| Compound | Space group | Case | Method | Formation energy [eV] |
|---|---|---|---|---|
| Mn₃Cu₂O₈ | C2/m | neutral v_O defect, in the oxygen-rich limit | r2SCAN+U | 2.49 |